With DFT-r2SCAN, we obtain for KYCu2O4 (space group P4/mmm) a G-modulus of 59 GPa and an E of 148 GPa.
With DFT-r2SCAN, we obtain for tetragonal Ta2MnB2 (space group P4/mbm) a G-modulus of 205 GPa and an E of 485 GPa.
Calculations on alpha-sodium cobalt phosphate with r2SCAN+rVV10 yield a G-modulus of 47 GPa and an E of 124 GPa.
Calculations on cubic GdPd3 (space group Pm-3m) with DFT-r2SCAN yield a G-modulus of 57 GPa and an E of 150 GPa.
With DFT-r2SCAN, we obtain for NaNbO3 (space group R3c) a G-modulus of 53 GPa and an E of 138 GPa.
Calculations on AgZr2(PO4)3 (space group R-3c) with r2SCAN+rVV10 yield a G-modulus of 44 GPa and an E of 118 GPa.
With DFT-r2SCAN, we obtain for half-Heusler LiAlSi a G-modulus of 61 GPa and an E of 141 GPa.
Calculations on cubic CaIn5O8 (space group F-43m) with DFT-r2SCAN yield a G-modulus of 41 GPa and an E of 113 GPa.
Calculations on monoclinic bismuth scandate with r2SCAN+rVV10 yield a G-modulus of 64 GPa and an E of 160 GPa.
With r2SCAN+rVV10, we obtain for rhombohedral Sr2IrZn (space group R3m) a G-modulus of 11 GPa and an E of 30 GPa.
Calculations on monoclinic MnPt2Se6 (space group C2/m) with r2SCAN+rVV10 yield a G-modulus of 25 GPa and an E of 62 GPa.
With DFT-r2SCAN, we obtain for cubic Ba3InO (space group Pm-3m) a G-modulus of 17 GPa and an E of 43 GPa.
With r2SCAN+rVV10, we obtain for triclinic Ag8MnSb7S8 (space group P1) a G-modulus of 12 GPa and an E of 34 GPa.
Calculations on TaNbSe3 (space group P21/m) with DFT-r2SCAN yield a G-modulus of 45 GPa and an E of 111 GPa.
With DFT-r2SCAN, we obtain for tetragonal Pt5AgSi (space group P4/mmm) a G-modulus of 62 GPa and an E of 171 GPa.
Calculations on hexagonal ScRuSi (space group P-62m) with DFT-PBEsol yield a G-modulus of 104 GPa and an E of 260 GPa.
Calculations on orthorhombic LuVO4 (lutetium orthovanadate) (space group Cmcm) with DFT-r2SCAN yield a G-modulus of 42 GPa and an E of 108 GPa.
With r2SCAN+rVV10, we obtain for tetragonal Zn2GeSe4 (space group I-42m) a G-modulus of 24 GPa and an E of 62 GPa.
Calculations on C49 hafnium disilicide (space group Cmcm) with DFT-r2SCAN yield a G-modulus of 102 GPa and an E of 245 GPa.
With DFT-r2SCAN, we obtain for triclinic La4AuSi5O18 (space group P1) a G-modulus of 30 GPa and an E of 79 GPa.
Calculations on Na2ZnSe2 (space group Ibam) with r2SCAN+rVV10 yield a G-modulus of 13 GPa and an E of 35 GPa.
With r2SCAN+rVV10, we obtain for orthorhombic La3InTe6 (space group Cmc21) a G-modulus of 18 GPa and an E of 46 GPa.
With DFT-PBEsol, we obtain for SrCaCrNbO6 (space group Pc) a G-modulus of 95 GPa and an E of 243 GPa.
With DFT-r2SCAN, we obtain for orthorhombic Y2ZrCo2 (space group Immm) a G-modulus of 33 GPa and an E of 86 GPa.
With DFT-PBEsol, we obtain for monoclinic NiOsSb6 (space group C2/m) a G-modulus of 56 GPa and an E of 141 GPa.
With DFT-r2SCAN, we obtain for monoclinic Co15SiB16 (space group Cm) a G-modulus of 146 GPa and an E of 378 GPa.
With DFT-r2SCAN, we obtain for La3Ru8B6 (space group Fmmm) a G-modulus of 74 GPa and an E of 197 GPa.
Calculations on trigonal W5MnB18 (space group P3m1) with DFT-r2SCAN yield a G-modulus of 229 GPa and an E of 538 GPa.
With r2SCAN+U, we obtain for trigonal BaCoTeO6 (space group P312) a G-modulus of 46 GPa and an E of 120 GPa.
Calculations on orthorhombic Tl2Cu2SnTe4 (space group Fmm2) with r2SCAN+rVV10 yield a G-modulus of 18 GPa and an E of 45 GPa.
Calculations on trigonal TbCrTeO6 (space group P-31c) with r2SCAN+U yield a G-modulus of 80 GPa and an E of 207 GPa.
Calculations on trirutile Ta2VO6 with r2SCAN+U+rVV10 yield a G-modulus of 91 GPa and an E of 240 GPa.